compound; space group; functional; heat of formation [eV per atom]
Al1 B1 Na2 O4; #82; vdW-DF2; -2.69
Ag2 Cl8 Hg2 Pd1; #12; r²SCAN+rVV10; -0.73